DFT results

With r2SCAN ΔSCF on r2SCAN+rVV10 geometries, we obtain for a C atom (in a molecule with no bond to the surface; bonded to 3 H and C; one of 2 alike) of intact adsorbed Hf(MeCp)2Me(OMe) on amorphous SiO2 surface at a coverage of 4.1 OH per nm² (adsorbed at a surface density of 0.69 × 10¹⁴ per cm²) (remark: not checked against measurements; one small patch, and a learned potential made the glass; the surface is metastable, as it has a lower form) a core-level C 1s binding-energy shift (relative to C bonded to 3 H and C in gaseous Hf(MeCp)2Me(OMe)) of -0.07 eV.

With r2SCAN on r2SCAN+rVV10 geometries, we obtain for a surface Hf atom (bonded to 3 O and 4 F, and to As of the adsorbate; 2.1 Å below the adsorbate-free surface's top heavy atom) beside intact adsorbed AsH3 on fluorinated monoclinic HfO2(-111), with 18.3 F per nm² (coverage 0.76 per nm²) (remark: the surface is metastable, as it has a lower form; a bond of the surface opens) a Bader charge of Hf (ground state) of 2.67 e and a Bader charge of Hf (with the core hole, counting its charge) of 2.79 e.